When N on O's site next to Ti on Hf's site in HfSiO4 (space group I41/amd) (charge 0, spin 1/2, about Cs symmetry, nucleus: Hf with 7 O at 2.10 to 2.28 Å and 1 N at 2.31 Å, 2.31 Å from the atom with the most spin) is calculated with hybrid DFT (HSE06) (remark: the isotropic part lacks core polarization), the isotropic component of the ¹⁷⁷Hf hyperfine tensor is -16.1 MHz and the dipolar ¹⁷⁷Hf hyperfine coupling constant T (A∥ = a_iso + 2T) is -0.55 MHz.
We ran DD-PBE0 on HSE06 geometries on a defect pair of a substitutional La impurity at the Hf site and a substitutional Al impurity at the Zr site in ordered Hf₀.₅Zr₀.₅O₂ (space group Pc, no. 7) (polar orthorhombic phase, Hf and Zr in alternate (001) planes, charge -1, spin 1/2, about C1 symmetry, nucleus: Hf with 7 O at 2.05 to 2.27 Å, 2.11 Å from the atom with the most spin) (remark: this charge is never the stable one; the isotropic part lacks core polarization) and found that its isotropic component of the ¹⁷⁷Hf hyperfine tensor is -22.2 MHz and its dipolar ¹⁷⁷Hf hyperfine coupling constant T (A∥ = a_iso + 2T) is 0.44 MHz.
When Nb on Hf's site next to interstitial F in monoclinic HfO2 (space group P21/c) (charge -2, spin 1, about C1 symmetry, nucleus: Hf with 7 O at 2.00 to 2.32 Å, 3.8 Å from the atom with the most spin) is calculated with PBEsol on HSE06 geometries (remark: hardly checked against measurements for such a metal; the isotropic part lacks core polarization), the isotropic component of the ¹⁷⁷Hf hyperfine tensor is 7.03 MHz and the dipolar ¹⁷⁷Hf hyperfine coupling constant T (A∥ = a_iso + 2T) is 0.42 MHz.
We ran PBEsol on HSE06 geometries on Hf on Si's site next to interstitial O in α-quartz SiO2 (space group P3221) (charge +2, spin 1, about C1 symmetry, nucleus: Hf with 6 O at 1.89 to 2.62 Å, part of the defect, 3.44 Å from the atom with the most spin) (remark: the isotropic part lacks core polarization) and found that its isotropic component of the ¹⁷⁷Hf hyperfine tensor is -1.31 MHz and its dipolar ¹⁷⁷Hf hyperfine coupling constant T (A∥ = a_iso + 2T) is 0.02 MHz.